{"formula": "manganese(II) selenide (MnSe)", "sg": "Cmc2_1", "xc": "PBEsol", "max. atomic spin moment ms [μ_B]": 3.917}
{"formula": "yttrium scandium aluminum nitride YSc2AlN4", "sg": "P2/m", "case": "uniaxial [010] strain of -3%", "xc": "PBEsol", "strain-induced change in total energy [meV/atom]": 11.74, "uniaxial stress σ (positive in tension) [GPa]": -11.09}
{"formula": "wurtzite CdTe", "sg": "P63mc", "experiment": "CdTe (F-43m): Poisson's ratio = 0.4, Debye temperature = 160 K (calorimetric, limit T to 0 K); CdTe (zincblende, F-43m): longitudinal speed of sound = 3.4 km/s (300 K), transverse speed of sound = 1.7 km/s (300 K)", "xc": "PET-MAD-S 1.6 (machine-learned potential)", "stiffness matrix element C44 [GPa]": 11.02, "Poisson's ratio (Hill)": 0.344, "vL (polycrystal) [km/s]": 3.134, "aggregate shear-wave velocity VS [km/s]": 1.530, "Debye temperature from elastic constants [K]": 156.1}
{"formula": "platinum palladium lead germanide Pt5Pd3Pb2Ge2", "sg": "Pmm2", "case": "pressurized to 4.5 GPa", "xc": "PBE", "electronic density of states near the Fermi level (within about 0.4 eV) [states/eV per atom]": 0.395}
{"formula": "titanium tungsten niobium silicide TiW2NbSi4", "sg": "Pmm2", "xc": "PBEsol", "electronic density of states near the Fermi level (within about 0.2 eV) [states/eV per atom]": 0.462}
{"formula": "alpha-quartz silicon dioxide", "sg": "P3_221", "case": "uniaxial [1-100] strain of +1.5%", "xc": "PBEsol", "average transverse strain [%]": -0.138}
{"formula": "h-Al2Ti", "case": "uniaxial [010] strain of +1%", "xc": "PBEsol", "electronic density of states near the Fermi level (within about 0.2 eV) [states/eV per atom]": 0.452}
{"formula": "2H-silicon carbide", "case": "uniaxial [1-100] strain of -2%", "experiment": "unstrained SiC (3C, F-43m): smallest direct gap = 6.0 eV (298 K)", "xc": "LDA", "theoretical minimum direct energy gap [eV]": 3.895}